DFT results

Cu3BiSe4 (Pmn21), (110) surface, 10.4 Å film by DFT (LDA) → density of states within about 0.2 eV of the Fermi level 0.698 states/eV per atom